| compound | space group | theory | remark | result |
|---|---|---|---|---|
| Y5Pt2In | I4/mcm, No. 140 | r²SCAN | - | bulk modulus −V(∂P/∂V) 65.0 GPa |
| ZnGaCr4Se8 | F-43m | r²SCAN | - | d(log moment)/d(log volume) 0.46; bulk modulus −V(∂P/∂V) 69.4 GPa |
| NbV4W5 | P4/mmm, No. 123 | r²SCAN | - | elastic stiffness constant C11 381 GPa; elastic stiffness constant C12 186 GPa; elastic stiffness constant C13 192 GPa; elastic stiffness constant C33 386 GPa; elastic stiffness constant C44 44.9 GPa; elastic stiffness constant C66 48.0 GPa |
| Sr2Pt4Al3Ge | P-4m2, No. 115 | r²SCAN | metallic, and in good metals electrons carry most of the heat | B/G ratio 4.81; speed of longitudinal sound waves 3.83 km/s; transverse wave speed c_T 1.54 km/s; Debye sound velocity v_D 1.75 km/s; Debye temperature 193 K; κ_L,min 0.53 W/(m·K) |
| WMnIr6 | P-6m2 | r²SCAN | - | d(log moment)/d(log volume) 0.97; bulk modulus −V(∂P/∂V) 332 GPa |
| Cm3SbO7 | Cmcm, No. 63 | r²SCAN | - | electron effective mass along [010] 0.44 m_0; electron effective mass along [001] 0.46 m_0; conduction-band effective mass along a 0.46 m_0 |
| BiAlRuO6 | P4_2nm, No. 102 | r2SCAN shifted to the HSE06 gap | - | computed onset–gap separation (E_onset − E_gap) 0.06 eV; threshold energy for direct absorption of 10 per micrometer 1.72 eV; α_direct at λ = 589 nm 24 per μm; theoretical maximum power conversion efficiency of a 0.5 μm thick solar cell from direct absorption 30.6 % |
| Ba2RhPdIn4 | Amm2 | r²SCAN | - | nearest-neighbour bond length d(Rh–In) 2.78 angstrom; nearest-neighbour bond length d(Pd–In) 2.80 angstrom; nearest-neighbour bond length d(Ba–Rh) 3.04 angstrom; nearest-neighbour bond length d(Ba–Pd) 3.13 angstrom |
| La6GeAs5 | C2/m, No. 12 | r2SCAN+rVV10 | - | bare Drude plasma energy 2.37 eV; lowest unscreened intraband plasma energy over electric-field directions 2.26 eV; lowest plasmon energy 10.51 eV; total solar absorptance of an opaque surface 65 %; luminous transmittance of a 10 nm thick film 50 %; spectral extent of optical hyperbolicity 0.00 eV |
| CsTlCO3 | C2/m | r²SCAN | - | energy offset between the first and second valence bands 0.00 eV |
| BaP2 | Pc, No. 7 | r2SCAN+rVV10 | - | elastic stiffness constant C44 26.4 GPa; elastic stiffness constant C55 31.6 GPa; elastic stiffness constant C66 20.2 GPa; elastic stiffness constant C15 -10.8 GPa; elastic stiffness constant C25 -0.4 GPa; elastic stiffness constant C35 1.3 GPa |
| YIrSi2 | Immm, No. 71 | r²SCAN | - | absorptive part of the interband relative permittivity at 3 eV 12; absorptive part of the interband relative permittivity at 5 eV 11 |
| SrLa3Fe | Pm-3m, No. 221 | r²SCAN | - | maximum integrated spin magnetization within an atomic sphere 1.77 Bohr magnetons |
| Li2FeScO4 | Imma | r2SCAN+U | - | nearest-neighbour bond length d(Fe–O) 2.05 angstrom; nearest-neighbour bond length d(Sc–O) 2.09 angstrom; nearest-neighbour bond length d(Li–O) 2.15 angstrom |
| Sc6SnAs2Se3 | C2/m, No. 12 | r²SCAN | - | reflectivity for light of wavelength 450 nm 34 %; reflectivity for light of wavelength 550 nm 35 %; reflectivity for light of wavelength 633 nm 38 %; reflectivity for light of wavelength 650 nm 38 % |
| Mg8Ir2Ag | C2/m, No. 12 | r²SCAN | - | real relative permittivity (n² − k²) at 633 nm -5.8; imaginary part of the dielectric function at 633 nm 21 |